LDA predicts that cubic CuAlF4 (space group P-43m) (under 4 GPa pressure) has a calculated electronic band gap of 0.48 eV.